Simulation summary

1. δ-GaSe (P63mc, #186), sheet, 2 layers thick: LDA directional harmonic mean hole mass ⟨1/m_h*⟩⁻¹ 1.978 m0